| formula | symmetry | system | method | remark | shortest Ru–Ru distance [angstrom] | closest Ru···Ni contact [angstrom] | closest Ru···Si contact [angstrom] | shortest Ni–Ni distance [angstrom] | closest Ni···Si contact [angstrom] | shortest Si–Si distance [angstrom] |
|---|---|---|---|---|---|---|---|---|---|---|
| NiSi | Pnma | randomly placed Ru atoms on Ni sites, 6.2 per 100 lattice sites, or 12% of the Ni sites | PBEsol | a cell changed shape, which a film might not allow | 2.85 | 2.69 | 2.28 | 2.60 | 2.22 | 2.55 |